Calculated properties

compound, symmetry, functional, result
HfZrNbN3, P3m1, PET-MAD-S 1.6 (machine-learned potential), Voigt–Reuss–Hill shear modulus 114.9 GPa; aggregate Young's modulus Y (VRH) 293.9 GPa; C11 363.4 GPa; C12 128.1 GPa; C13 169.6 GPa; C33 335.4 GPa
MoTiC, P3m1, SevenNet-l3i5 (machine-learned potential), Voigt–Reuss–Hill shear modulus 82.66 GPa; aggregate Young's modulus Y (VRH) 218.5 GPa; C11 310.3 GPa; C12 108.4 GPa; C13 167.9 GPa; C33 352.3 GPa
Zr2PbBaO6, Pmm2, MACE-MPA-0+D3(BJ) (machine-learned potential), Voigt–Reuss–Hill shear modulus 69.82 GPa; aggregate Young's modulus Y (VRH) 180.8 GPa; Voigt-Reuss-Hill Poisson ratio ν_VRH 0.294; longitudinal acoustic velocity (polycrystalline average) 5.909 km/s; shear sound speed (polycrystalline) 3.190 km/s; θ_D from elastic constants 429.1 K
Al2GaCo2Pt, Cmmm, PET-OMat-S (machine-learned potential), Voigt–Reuss–Hill shear modulus 58.47 GPa; aggregate Young's modulus Y (VRH) 157.6 GPa